Simulation summary

Q: What does optB86b-vdW give for Ba8Te4PS15 (Cm)?
A: The calculated ε(lowest unoccupied) − ε(highest occupied) is 0.103 eV.

Q: What does r2SCAN give for Tl2ReCl2Br4 (C2/m) (remark: not the ground state)?
A: The volume per atom is 29.9 Å^3/atom.

Task: estimate the r2SCAN result for a gallium dopant on a zinc site in CsAuZnTe2 (C2/m) (sublattice concentration 1/6).
Answer: substitution energy 0.99 eV

Q: What does PBEsol give for In substituting for Ga in MgAu2Ga (P63/mmc) (1 in 8)?
A: The N(E) within ~0.4 eV of EF is 0.218 states/eV per atom.

Task: estimate the vdW-DF-cx result for Sb substituting for Se (site 1 of 3) in MgCu2SiSe4 (Pmn21) (1 in 16) (remark: doubtful: the moment doesn't fit the electron count, so bands are partly filled on this k-mesh).
Answer: net μ_spin per cell 0.749 Bohr magnetons and largest local magnetic moment (spin contribution) 0.231 Bohr magnetons

Q: What does HSEsol give for Cd5S2Se3 (Imm2)?
A: The calculated Eg^dir is 1.468 eV.

Q: What does r2SCAN give for the ordered In0.2Al0.8P0.2Sb0.8 (100) surface (I-4) (14.4-Å-thick slab)?
A: The CBM depth below vacuum is 4.46 eV.

Task: estimate the optB88-vdW result for a tantalum dopant on an aluminum site in orthorhombic perovskite ScAlO3 (sublattice concentration 1/8) (remark: doubtful: differences from other cells or methods may come from unequal k-meshes, smearings or other settings).
Answer: largest local magnetic moment (spin contribution) 0.902 Bohr magnetons